r2SCAN meta-GGA predicts that LaPtB (I4₁md) has a calculated VBM–CBM gap of 0.00 eV. r2SCAN+rVV10 gives Ag₂PdCl₄ (P2₁/c) a formation energy from the elements of -0.68 eV per atom. r2SCAN+rVV10 gives RuReCl₆ (R3) a density of 4.72 g cm⁻³, an energy relative to the most stable decomposition products of 32 meV atom⁻¹ and a cohesive energy of 3.66 eV per atom. vdW-DF-cx predicts that Ba₂LaN₂ (P3̄m1) has a density of 5.57 g cm⁻³, an energy relative to the most stable decomposition products of 6 meV atom⁻¹ and a DOS at EF of 0.43 per eV per atom. a fit to the RPA's screening (on r2SCAN's bands) gives defect stannite ZnIn₂Se₄ a screening parameter μ of 1.19 Å⁻¹. r2SCAN meta-GGA gives HgZrF₆ (I4₁/amd) a calculated minimum direct band gap of 3.50 eV. r2SCAN+rVV10 gives CsAlSiS₄ (I4̄) a density of 2.75 g cm⁻³, an energy relative to the most stable decomposition products of -33 meV atom⁻¹ and a cohesive energy of 4.36 eV per atom. r2SCAN+rVV10 gives CsUS₃ (R3̄) a volume of 33.4 Å^3/atom. r2SCAN+rVV10 predicts that ordered Rb₀.₅K₀.₅InSe₂ (P4/mcc) has a volume of 28.8 Å^3/atom. r2SCAN meta-GGA predicts that CeMgPN (R3̄m) has a volume of 18.5 Å^3/atom. r2SCAN+U gives ZnCoMn₂O₄ (P4̄2m) a volume of 12.5 Å^3/atom. r2SCAN+U gives Mn₂FeNbO₆ (R3) (element: Li) a mean binding energy of lithium atoms occupying interstitial voids of 1.66 eV per atom, a V_avg for Li intercalation of 1.66 V, a volume increase of the Li-filled structure relative to the unfilled host of 5.1 %, a moles of Li atoms taken up per mole of host formula units of 1 and a decomposition energy after filling with lithium (negative if stable) of 34 meV atom⁻¹. r2SCAN+U gives Sr₂TaMoO₆ (P2₁/c) a density of 6.93 g cm⁻³ and an energy relative to the most stable decomposition products of -59 meV atom⁻¹. r2SCAN meta-GGA gives CsNp2O7 (P4mm) a volume of 18.5 Å^3/atom. r2SCAN meta-GGA gives K₂CoMnSe₄ (C222) a volume of 25.9 Å^3/atom. r2SCAN meta-GGA gives BaEuSi₄ (P3̄m1) a density of 4.79 g cm⁻³, an energy relative to the most stable decomposition products of 41 meV atom⁻¹, a cohesive energy of 4.29 eV per atom and a DOS at EF of 0.35 per eV per atom.